At the r²SCAN+rVV10 level, the reaction Al-O + H2O → Al-OH + H-O of one molecule with one Al-O bond in LaAlO3 with an amorphous structure (post-reaction, one 1.73 Å Al–O bond taken as typical, attacked Al bonded to 4 O, leaving O to 2 Al and 2 La angled at 84°, 118°, 131° from the bond) (remark: a learned potential made the glass; other bonds change too; the attacked bond doesn't fully break) shows an Al–O distance for the scissile bond (attacked to departing atom) of 1.88 Å, an Al···O separation of the attacked centre and the guest molecule's O of 2.02 Å, a distance of the transferred hydrogen atom from the molecule's oxygen atom of 3.07 Å and an O(leaving)–H(transferred) distance of 1.03 Å.